First-principles data

According to HSE06, Mg₂CdZn₂Se₅ (R3m) has a V/N of 25.6 A^3/atom. At the mBEEF level, HfZrAg (P4/nmm) shows an electronic density of states near the Fermi level (within about 0.2 eV) of 0.868 states/eV per atom.